Within r2SCAN+rVV10, BaTeF6 [P212121] is found to have a ΔE_f of -3.06 eV per atom.

Within r2SCAN+rVV10, triclinic MoNOF₇ [P1] is found to have a ΔE_f of -2.07 eV per atom.

cubic Gd₂O₃ was studied in r2SCAN, where its ΔE_f equals -3.72 eV per atom. Experiment gives Gd2O3 (Ia-3) a formation enthalpy of -1817.1 kJ/mol (298 K).

Within HSE06, monoclinic Zr₃SnO₈ [P2] is found to have a ΔE_f of -3.08 eV per atom.

orthorhombic WCoB [Pnma] was studied in PBEsol, where its ΔE_f equals -0.51 eV per atom.

Within r2SCAN+rVV10, Li7MgCu4Ge4 [P-43m] is found to have a ΔE_f of -0.31 eV per atom.

rhombohedral Ba₃Ag₂ [R3̄] was studied in r2SCAN+rVV10, where its ΔE_f equals -0.19 eV per atom.

tetragonal SrLaMn₂Sn₂ [P4mm] was studied in r2SCAN, where its ΔE_f equals -0.53 eV per atom.

Within HSE06+D3, trigonal ZnGa₄Se₅ [P3m1] is found to have a ΔE_f of -0.64 eV per atom.

trigonal ScNbTe₃ [P3m1] was studied in r2SCAN+rVV10, where its ΔE_f equals -0.83 eV per atom.

Within r2SCAN+rVV10, hexagonal SnTaTe₂ [P6̄m2] is found to have a ΔE_f of -0.22 eV per atom.

Within r2SCAN, tetragonal Li₂CN₂ [I4/mmm] is found to have a ΔE_f of -0.77 eV per atom.

Within r2SCAN+U, monoclinic CaCo₅O₁₀ [C2/c] is found to have a ΔE_f of -1.32 eV per atom.

Within r2SCAN, Be3N [P6322] is found to have a ΔE_f of -0.07 eV per atom.

Within r2SCAN, YCoN [P42/mmc] is found to have a ΔE_f of -0.98 eV per atom.

monoclinic (OF₂)(PF₅) [Pm] was studied in PBE0, where its ΔE_f equals -1.80 eV per atom.

Within r2SCAN+rVV10, orthorhombic CsAgCuNbTe₄ [Ama2] is found to have a ΔE_f of -0.57 eV per atom.

Cu2MgTe2 [P-3m1] was studied in HSE06+D3, where its ΔE_f equals -0.45 eV per atom.

Within HSE06, rhombohedral Cu₃Mg₂SbO₆ [R3̄c] is found to have a ΔE_f of -1.61 eV per atom.

Within r2SCAN, Lu2PdSi3 [Pmma] is found to have a ΔE_f of -0.86 eV per atom.

Within r2SCAN+rVV10, cubic CaY₆Bi₂MgSe₆ [Fm3̄m] is found to have a ΔE_f of -1.69 eV per atom.

monoclinic MgIn₂P₁₂N₂₂ [C2/m] was studied in HSE06, where its ΔE_f equals -0.48 eV per atom.

orthorhombic CuBS₂ [Pca2₁] was studied in r2SCAN, where its ΔE_f equals -0.44 eV per atom.

Within r2SCAN, rhombohedral LiAlWSiN₄ [R3m] is found to have a ΔE_f of -1.12 eV per atom.